Calculations on PtAlO4 in Cmmm, orthorhombic with r2SCAN meta-GGA yield a density ρ of 7.996 g/cm3, an average nearest-neighbour interatomic distance of 1.910 Å, a lattice parameter along the a axis of 6.232 Å, a unit-cell parameter b of 6.366 Å, a cell length c of 2.995 Å and a mean bond length between the Pt site and its 6 nearest neighbours of 1.961 Å.

With DFT-LDA, we obtain for CoNiCu in I4mm, tetragonal a V/N of 10.3 Å³/atom.

Calculations on Zr2Pd4ZnAl in P-3m1, trigonal with AM05 yield a D(E) averaged from about 0.2 eV below to about 0.2 eV above EF of 0.646 states/eV per atom.

With PBEsol on HSE06 bands+SOC, we obtain for GaN a 300 K electron mobility averaged over x, y and z of 1773 cm²/Vs, a basal-plane electron mobility at 300 K of 1824 cm²/Vs, a c-axis component of the electron mobility tensor at 300 K of 1671 cm²/Vs, a longitudinal electron mobility (parallel to stress, 300 K) of 1824 cm²/Vs, an electron mobility μe at 300 K averaged over directions normal to the stress axis of 1747 cm²/Vs and a 300 K hole mobility μp, avg. over crystal directions of 63.06 cm²/Vs. Experimentally, it has an electron mobility of 1250 cm²/(V s) (wurtzite), an electron mobility of 900 cm²/(V s) (2H, 300 K, donor density 1e16 cm-3) and a hole mobility of 30 cm²/(V s) (wurtzite).

Calculations on In2SnGeTe4 in P2/m, monoclinic with r2SCAN meta-GGA yield a Debye temperature derived from elastic moduli of 179.1 K.

With r2SCAN meta-GGA, we obtain for Cu4InAu3Sn4 in I-42m, tetragonal a density ρ of 10.16 g/cm3, an average nearest-neighbour interatomic distance of 2.663 Å, a lattice parameter along the a axis of 6.063 Å, a cell length c of 12.76 Å, an average bond length from In to its 4 closest atoms of 2.695 Å and an average bond length from Au to its 4 closest atoms of 2.664 Å.

With PBEsol+D3(BJ), we obtain for InGaAl2N4 in P-42m, tetragonal (+1% biaxial strain in the (001) plane) a calculated lowest direct band-gap energy E_dir of 1.925 eV.

With DFT (PBEsol), we obtain for LiNbO3-type ZnSnO3 in R3c (+1.5% uniaxial strain along [1-100]) (remark: doubtful) an ε(0) of 17.1.